Simulation summary

Formula  Space group  Functional  Remark  Result
Al2O2CN2  Cmc21  r²SCAN+rVV10  -  volume 13.9 A^3/atom
In15CdAg15EuSe16S16  P1  r²SCAN+rVV10  the magnetic order is undecided  largest atomic magnetic moment 6.75 Bohr magnetons; Js 0.05 T; FM stabilisation energy against the most favourable competing order 0.0 meV per magnetic atom